First-principles data

| crystal | space group | system | method | result |
|---|---|---|---|---|
| barium hafnium arsenide BaHf2As2 | I4/mmm | - | optB86b-vdW | electronic density of states near the Fermi level (within about 0.2 eV) 0.786 states/eV per atom |
| Ti-Rh compound TiRh2 | Cmmm | - | rVV10 | electronic density of states near the Fermi level (within about 0.2 eV) 0.688 states/eV per atom |
| In2SbS | P4/mmm | - | MS2 | electronic density of states near the Fermi level (within about 0.2 eV) 0.324 states/eV per atom |
| Ti-Ni-Zn compound TiNi3Zn2 | P4/mmm | - | r2SCAN+SOC | electronic density of states near the Fermi level (within about 0.2 eV) 0.610 states/eV per atom |
| Zr-Ru-Cu compound Zr4RuCu | Cmmm | - | DFT (PBEsol) | electronic density of states near the Fermi level (within about 0.2 eV) 0.633 states/eV per atom; G_VRH 54.38 GPa; aggregate Young's modulus Y (VRH) 144.0 GPa; ν_H 0.324; longitudinal acoustic velocity (polycrystalline average) 5.147 km/s; transverse wave speed c_T in a polycrystalline solid 2.627 km/s |
| B2 cobalt aluminide | Pm-3m | applied [001]–[110] shear of +4.5% | DFT (LDA) | electronic density of states near the Fermi level (within about 0.2 eV) 0.463 states/eV per atom; average band velocity magnitude at E_F 3.194 10⁵ m/s; energy difference ΔE with respect to the unstrained lattice 11.22 meV/atom; stress in shear 7.328 GPa |
| Zr-Co-Ni-Zn compound ZrCoNiZn | F-43m | +0.5% uniaxial strain parallel to [111] | MS-B86bl | electronic density of states near the Fermi level (within about 0.2 eV) 0.841 states/eV per atom; average band velocity magnitude at E_F 2.963 10⁵ m/s |
| Cu2HgGeS2Te2 | Fmm2 | on the lattice of Cu2HgSnS2Te2 | MS-PBEl | electronic density of states near the Fermi level (within about 0.2 eV) 0.127 states/eV per atom |